Computed values

NiSrGe<sub>3</sub> (I4mm, no. 107), neutral V<sub>Sr</sub> center, cell size N<sub>atoms</sub> = 25 by DFT (r2SCAN) => N(E) within ~0.4 eV of E<sub>F</sub> 0.363 states/eV per atom